Task: estimate the BEEF-vdW against the same mixture relaxed again result for Pd4Nb5P4 (I4/m, #87) (compare: mixture).
Answer: ΔE vs. competing-phase mixture (BEEF-vdW) 23 meV atom⁻¹